Computed values

GGA-PBEsol gives ZnGeO3 ilmenite an E_f of -1.65 eV/atom. GGA-PBEsol gives La2PdCuSb4 in P-4m2 a length of lattice vector a of 4.416 Å, a c of 10.01 Å, a density of 7.952 g/cm^3, an avg. NN distance rNN of 2.930 Å, a shortest Cu–X distance (X in the first shell) of 2.664 Å and a maximum distance from Cu to its first-shell neighbors of 2.664 Å. GGA-PBEsol gives ordered In0.5Ga0.5P0.75As0.25 in Pmm2 (-2% uniaxial strain along [100]) a maximum distance from Ga to its first-shell neighbors of 2.465 Å and an average lateral strain of 0.499 %. GGA-PBE predicts that Mn6OsPtN2 in P4/mmm (remark: doubtful) has a DOS within ~0.2 eV of EF of 0.660 states/eV per atom, a spin polarization near EF of 8.21 % and a max. atomic spin moment ms of 3.236 μB. PET-OMat-S (machine-learned potential) gives IrCo in R-3m (-0.8% biaxial strain in the (0001) plane) a cell volume per atom of 12.7 Å³/atom. GGA-PBEsol gives RbVO2 in P4/mmm (on the lattice of KVO2) an avg. NN distance rNN of 2.233 Å and an average Rb-site bond length (6 nearest neighbors) of 2.316 Å. GGA-PBEsol predicts that Ga3NO3 in P63/m (-1.2% biaxial strain in the (10-10) plane) has a cell volume per atom of 12.9 Å³/atom. MACE-MPA-0 (machine-learned potential) predicts that TiWGe in P-62m (+0.5% biaxial strain in the (11-20) plane) has a cell volume per atom of 15.9 Å³/atom.